{"compound": "indium nickel oxide (InNiO2)", "space_group": "#12", "method": "r²SCAN", "magnetic moment [Bohr magnetons per atom]": 0.26}
{"compound": "CaSbS2Br", "space_group": "#12", "method": "PET-MAD-S 1.6+D3(BJ) (machine-learned potential)", "E_form [eV/atom]": -1.46}
{"compound": "TaCoCuAl intermetallic", "space_group": "#216", "method": "PBEsol", "B0 [GPa]": 204}
{"compound": "silver aluminum disulfide (AgAlS2)", "space_group": "#156", "system": "-1.6% (11-20) biaxial strain", "method": "HSE12", "calculated energy band gap [eV]": 3.11, "expt.": "unstrained AgAlS2 (chalcopyrite, I-42d): band gap 3.13 eV"}
{"compound": "ruthenium germanide (RuGe)", "space_group": "#62", "method": "PET-OMAD-S (machine-learned potential)", "highest zone-center phonon frequency of the computed cell [cm-1]": 271.0}
{"compound": "SnPtS4", "space_group": "P-3m1", "method": "rev-vdW-DF2", "electron effective mass m* [mₑ]": 0.42}
{"compound": "ordered Ta0.5Nb0.5W", "space_group": "#44", "method": "MACE-MPA-0 (machine-learned potential)", "volume [Å3/atom]": 17.0}
{"compound": "PtZn2In intermetallic", "space_group": "#119", "method": "HSE06", "calculated energy band gap [eV]": 0.00}
{"compound": "Fe2CrCSn", "space_group": "#123", "method": "PBEsol", "average DOS within approximately ±0.2 eV of the Fermi level [states/eV per atom]": 0.913, "spin polarization near EF [%]": -10.29, "G_Hill [GPa]": 114.5, "E_VRH [GPa]": 287.9, "single-crystal elastic constant C11 [GPa]": 364.1, "single-crystal elastic constant C12 [GPa]": 71.29}
{"compound": "lanthanum aluminum silicide (La2AlSi2)", "space_group": "#71", "method": "MS0", "remark": "doubtful: it includes the strain energy of another functional's geometry", "E_form [eV/atom]": -0.59}
{"compound": "Ca3Zn2Ga", "space_group": "P4/mmm", "system": "+1% biaxial strain in the (100) plane", "method": "HSE06", "volume [Å3/atom]": 25.6}
{"compound": "zirconium(IV) telluride (ZrTe2)", "space_group": "#166", "method": "HSE06+D3(BJ)", "remark": "without LO-TO splitting", "highest Γ-point phonon frequency [cm-1]": 234}
{"compound": "rubidium sodium rhodium iodide (Rb2NaRhI6)", "space_group": "#164", "method": "PET-MAD-S 1.6 (machine-learned potential)", "G_Hill [GPa]": 4.05, "E_VRH [GPa]": 10.59, "single-crystal elastic constant C11 [GPa]": 22.23, "single-crystal elastic constant C12 [GPa]": 6.72, "single-crystal elastic constant C13 [GPa]": 2.21, "single-crystal elastic constant C33 [GPa]": 17.04}
{"compound": "rubidium silver indium fluoride (Rb2AgInF6)", "space_group": "#225", "method": "mTASK", "calculated energy band gap [eV]": 4.17}
{"compound": "YMnSi", "space_group": "P4/nmm", "method": "LDA", "remark": "doubtful: it includes the strain energy of another functional's geometry", "E_form [eV/atom]": -0.55}
{"compound": "PtNiSi2", "space_group": "Pmc21", "system": "on the lattice of CoNiSi2", "method": "r²SCAN", "electron-phonon interaction constant lambda": 0.316, "electron mean free path (EMFP) at 300 K [nm]": 9.874}
{"compound": "ordered MgGeP0.5Sb1.5", "space_group": "#5", "method": "r²SCAN", "average nearest-neighbor distance around Ge (CN = 4) [Å]": 2.576}
{"compound": "Nb4Mo3Ni intermetallic", "space_group": "#47", "method": "PBEsol", "remark": "without LO-TO splitting", "highest Γ-point phonon frequency [cm-1]": 257}
{"compound": "BaScSiF", "space_group": "#129", "system": "-0.75% (100) biaxial strain", "method": "r²SCAN", "calculated energy band gap [eV]": 0.84}
{"compound": "Mg6Te5S", "space_group": "#157", "method": "PBEsol", "refractive index difference ne − no": 0.032}
{"compound": "mercury lead chloride (HgPbCl6)", "space_group": "#148", "method": "AM05", "remark": "doubtful: it includes the strain energy of another functional's geometry", "E_form [eV/atom]": -0.53}
{"compound": "ordered GaP0.5As0.5", "space_group": "#156", "method": "r²SCAN", "cell length a [Å]": 3.916, "length of lattice vector c [Å]": 6.462, "D_calc [g/cm³]": 4.748, "mean nearest-neighbour (NN) spacing [Å]": 2.387, "shortest P–neighbor distance in the first coordination shell [Å]": 2.370, "longest P–neighbour distance in the first coordination sphere [Å]": 2.387}
{"compound": "Ag2N2C2SO", "space_group": "#6", "method": "TASK", "hole effective mass mh* harmonically averaged over directions [mₑ]": 0.807}
{"compound": "RbB2NbO6", "space_group": "R-3", "method": "N12", "single-crystal elastic constant C33 [GPa]": 27.14, "single-crystal elastic constant C44 [GPa]": 9.76, "Poisson's ratio (Voigt–Reuss–Hill average)": 0.249, "polycrystalline P-wave velocity [km/s]": 4.925, "polycrystalline transverse sound velocity [km/s]": 2.846, "elastic Debye temperature θD [K]": 397.2}